Computed values

GFN1-xTB (tight binding) run on SiC (space group P-6m2) finished: electronic DOS in a window of about ±0.2 eV centered on the Fermi energy = 0.404 states/eV per atom, mean Fermi velocity ⟨v_F⟩ = 5.701 10⁵ m/s, energy relative to the P3m1 phase = 1360 meV/atom
DFT (LDA) run on NiFeB₂ (space group Pmn2₁, orthorhombic), (001) biaxial strain, ε = -1% (remark: doubtful) finished: electronic DOS in a window of about ±0.2 eV centered on the Fermi energy = 0.254 states/eV per atom
DFT-PBEsol run on NiFeBP (space group Pm, monoclinic), at 6 GPa finished: electronic DOS in a window of about ±0.2 eV centered on the Fermi energy = 0.557 states/eV per atom
DFT-r2SCAN run on cubic niobium mononitride finished: electronic DOS in a window of about ±0.2 eV centered on the Fermi energy = 0.439 states/eV per atom, mean Fermi velocity ⟨v_F⟩ = 8.896 10⁵ m/s
DFT-PBEsol run on CoPt3Cu3 (space group Imm2) finished: electronic DOS in a window of about ±0.2 eV centered on the Fermi energy = 1.175 states/eV per atom, spin polarization around the Fermi energy = -40.75 %, largest on-site spin moment = 1.721 μB
DFT-PBE run on Al₂Ni₃Ti₃ (space group Pm, monoclinic), under uniaxial strain of -2% in the [001] direction finished: electronic DOS in a window of about ±0.2 eV centered on the Fermi energy = 0.888 states/eV per atom
DFT-PBEsol run on niobium phosphide (space group P6̄m2, hexagonal), in the MoP lattice finished: electronic DOS in a window of about ±0.2 eV centered on the Fermi energy = 0.287 states/eV per atom, mean Fermi velocity ⟨v_F⟩ = 3.740 10⁵ m/s
DFT-r2SCAN run on MoSi2-type Ni₂Ta finished: electronic DOS in a window of about ±0.2 eV centered on the Fermi energy = 0.406 states/eV per atom, mean Fermi velocity ⟨v_F⟩ = 4.394 10⁵ m/s